Computed values

transition state of the gas-phase silylation MoCp2Cl2 + SiH4 → Mo(SiH3)CpCl2 + CpH, on the triplet surface
functional: ωB97X-D3(BJ)
d(Mo–C) of the breaking bond: 2.35 Å
Mo-C Mayer bond order (breaking bond): 0.77
d(H–Si) of the breaking bond: 1.78 Å
H-Si Mayer bond order (breaking bond): 0.30
Mo-Si distance (forming bond): 2.66 Å
MBO of the forming Mo–Si bond: 0.62